crystal; space group; method; remark; E_form [eV atom⁻¹]; observed
iridium silicide Ir₃Si; #225; r2SCAN; -; 0.26; Ir3Si (I4/mcm): formation enthalpy = -36.7 kcal/mol (298 K)
Zr₆FeIn₅ intermetallic; #71; PBEsol; -; -0.30; -
MgPb2ZnSe4; I-4; PET-OMat-S (machine-learned potential); -; -0.65; -
In3Te2S2; C2/m; MACE-MPA-0 (machine-learned potential); -; -0.40; -
CaCuAuSn₂ intermetallic; #2; HSE06; doubtful: it includes the strain energy of another functional's geometry; -0.41; -
RhCo₂Ni₂Al₅ intermetallic; #123; r2SCAN; -; -0.71; -
indium aluminum nitride InAl₃N₄; #160; LDA; doubtful: it includes the strain energy of another functional's geometry; -1.24; -
Cu₃Ni₂AgIn₂ intermetallic; #160; BEEF-vdW; -; 0.08; -
V2C; Pnma; LDA; doubtful: it includes the strain energy of another functional's geometry; -0.55; V2C (phase not stated): formation enthalpy = -147.4 kJ/mol
NbAs; Cmcm; PBEsol; -; -0.69; -
calcium yttrium selenide Ca₂YSe₃; #164; r²SCAN+D3(BJ)-ATM; -; -2.25; -
Zn6S2Se3Te; Pm; PBEsol; -; -0.64; -
NbAg₂ intermetallic; #71; LDA+SOC; doubtful: it includes the strain energy of another functional's geometry; 0.25; -
WMnFeZn intermetallic; #216; RPA@PBEsol; doubtful: it includes the strain energy of another functional's geometry; 0.11; -
zinc aluminum boride ZnAl₂B₆; #191; SCAN; -; 0.04; -
potassium hafnium oxide KHf₃O₂; #71; PBEsol; -; -1.22; -
BiLa₄As₂Te; #74; PBEsol; -; -1.44; -
Cs4CrSnBr12; R-3m; HSE06; doubtful: it includes the strain energy of another functional's geometry; -1.36; -
ScAuGa intermetallic; #44; PBEsol; -; -0.79; -
MnFe₇ intermetallic; #139; r2SCAN; doubtful: it includes the strain energy of another functional's geometry; 0.11; -
strontium copper arsenide SrCuAs; #109; PET-OMat-S (machine-learned potential); -; -0.76; -
IrAuS4; P2/m; HSE06; -; -0.32; -
Nb₃Ru₆AlAg₂ intermetallic; #71; PBEsol; -; -0.10; -
Cd4MgSTe4; Cm; PET-OMAD-S (machine-learned potential); -; -0.52; -
Pb4SnSe2Te3; R3m; HSE06; -; -0.48; -
POI3; Pmn21; r²SCAN+D3(BJ); -; -0.76; -
Fe₃Co₃PdNi₅ intermetallic; #25; PET-OMat-S (machine-learned potential); -; -0.04; -
Hf₄Ga₃Al intermetallic; #25; MS-B86bl; -; -0.51; -
Cm₃CdO₄; #166; r2SCAN; -; -2.42; -
C14H20AgF12N2O2; P2/c; rVV10; -; -0.69; -
Al2CoSn; P63/mmc; PBEsol; -; -0.12; -
sodium gallium telluride Na₃GaTe₄; #121; MS1; doubtful: it includes the strain energy of another functional's geometry; -0.43; -